Simulation summary

compound & theory & electron effective mass [m₀] \\
\hline
zircon-type NdCrO4 & r²SCAN+U & 4.40 \\